AgF [P63/mmc], (10-10) surface, 7.9 Å film / r2SCAN+SOC / electron affinity 5.23 eV
trigonal In₄P₂AsSb [P3m1], (112̄0) facet, film thickness 4.3 Å / HSE / electron affinity 3.34 eV
monoclinic Ga₂PAs [P2₁/m], (010) facet, film thickness 17.6 Å / r2SCAN+SOC / electron affinity 4.21 eV
RbMgAgTe2, (100) film, about 9 Å thick, with S for the outermost Te / GGA-PBEsol / electron affinity 2.80 eV